DFT results

PBEsol gives Na2MnSnI6 (space group R3) a formation energy per atom of -0.91 eV atom⁻¹.

r2SCAN predicts that PbSrBr<sub>4</sub> (space group P4/mmm, no. 123) has a formation energy per atom of -1.85 eV atom⁻¹.

PBEsol predicts that CaSrNI (space group P6<sub>3</sub>mc, no. 186) has a formation energy per atom of -1.29 eV atom⁻¹.

PET-OMAD-S (machine-learned potential) predicts that CuMgSr<sub>2</sub> (space group P4mm, no. 99) has a formation energy per atom of 0.07 eV atom⁻¹.

PBEsol predicts that Cd<sub>2</sub>Ir (space group Fm-3m, no. 225) has a formation energy per atom of 0.37 eV atom⁻¹.

PET-OMat-S (machine-learned potential) gives AlSc<sub>2</sub>P (space group Cmcm, no. 63) a formation energy per atom of -0.92 eV atom⁻¹.

rSCAN predicts that ScLiTe<sub>2</sub> (space group R-3m, no. 166) (remark: doubtful: it includes the strain energy of another functional's geometry) has a formation energy per atom of -1.38 eV atom⁻¹.

TM gives PtMoHf<sub>2</sub> (space group P4/mmm, no. 123) a formation energy per atom of -0.62 eV atom⁻¹.

PBEsol gives BiCaBa<sub>3</sub>Te<sub>2</sub>Br (space group Immm, no. 71) a formation energy per atom of -1.59 eV atom⁻¹.

SOGGA11 predicts that Ga2AlB2P5 (space group Cm) has a formation energy per atom of -0.33 eV atom⁻¹.

PET-OMAD-S (machine-learned potential) gives ZrCaSb (space group P4/nmm, no. 129) a formation energy per atom of -0.83 eV atom⁻¹.

PET-OMat-S (machine-learned potential) predicts that Mg<sub>3</sub>Cd<sub>3</sub>S<sub>2</sub>Se<sub>4</sub> (space group P3m1, no. 156) has a formation energy per atom of -0.96 eV atom⁻¹.

HSE06 predicts that AlHg<sub>2</sub>AgSe<sub>2</sub>S<sub>2</sub> (space group Cm, no. 8) has a formation energy per atom of -0.50 eV atom⁻¹.

PBEsol predicts that AlB<sub>5</sub>P<sub>5</sub>As (space group Pm, no. 6) has a formation energy per atom of -0.21 eV atom⁻¹.

optPBE-vdW gives AgAlY<sub>2</sub> (space group Fm-3m, no. 225) a formation energy per atom of -0.41 eV atom⁻¹.

PBEsol predicts that HfCo2Ga (space group Fm-3m) has a formation energy per atom of -0.51 eV atom⁻¹.